When PtSe (space group P42/mmc, #131) is calculated with r2SCAN, the shear modulus of elasticity is 25 GPa and the modulus of elasticity in tension is 71 GPa.

When stillwellite-type LaSiBO5 (space group P31, #144) is calculated with r2SCAN, the shear modulus of elasticity is 68 GPa and the modulus of elasticity in tension is 178 GPa.